formula & symmetry & system & functional & remark & result \\
\hline
Nb6AlIr & Pm-3 & - & PBEsol & - & density 9.593 g/cm³; mean distance to the nearest neighbour 2.608 Å; lattice constant a 5.123 Å; mean distance from Ir to its 12 nearest neighbours 2.855 Å; mean distance from Al to its 12 nearest neighbours 2.872 Å \\
tetragonal Rb$_{3}$TaO$_{8}$ & I-42m, tetragonal & F at the O position (F$_\text{O}$) (site 1 of 2), 1 out of 16 & HSE06@PBE & - & calculated widest gap near the Fermi level 3.507 eV; calculated gap between filled and empty levels 1.925 eV; net spin moment of the cell 1 μB; largest spin moment on one atom 0.195 μB \\
monoclinic HfZrTi$_{4}$N$_{6}$ & C2/m, monoclinic & C at the N position (C$_\text{N}$) (next to 1 Hf, 3 Ti and 2 Zr), 8.33% C-doped & r2SCAN & - & density of states within about 0.4 eV of the Fermi level 0.366 states/eV per atom \\
orthorhombic ordered SnS$_{1.5}$Se$_{0.5}$ & Ima2, orthorhombic & - & PBE & - & lattice constant a 7.624 Å; lattice constant b 10.65 Å; lattice constant c 7.495 Å \\
double perovskite Cs2AgInF6 & Fm-3m & - & PBEsol & - & lattice constant a 9.004 Å; density 5.482 g/cm³; mean distance to the nearest neighbour 2.338 Å; shortest distance between two atoms 2.084 Å \\
rhombohedral ordered GaSe$_{0.5}$S$_{0.5}$ & R3m, rhombohedral & 2D slab, thickness of 3 layers & LDA & doubtful & ionization potential 5.37 eV \\
BiSbSe2Te & R3m & sheet, 2 layers & LDA & - & ionization potential 5.55 eV \\
tetragonal Sr$_{2}$TiSnO$_{6}$ & I4/m, tetragonal & - & LDA & doubtful: it includes the strain energy of another functional's geometry & formation energy -3.11 eV per atom \\